Calculated properties

- free-standing 1T-SnSe2 ML with CH in place of one Se atom: hybrid DFT (HSE06) (remark: the defect holds the carrier little better than the perfect sheet does; such values missed their lab check) ε(+2/+1) − Ev -0.22 eV, Ec − ε(+2/+1) 1.74 eV, (+2/+1) charge transition level relative to the vacuum level -6.80 eV
- rhombohedral barium titanate [R3m], Na at the Ti position: r2SCAN with HSE06 band edges (remark: the host's gap is unsure; the carriers probably lie mostly on the host's atoms) ε(-1/-3) − Ev 0.85 eV, Ec − ε(-1/-3) 3.11 eV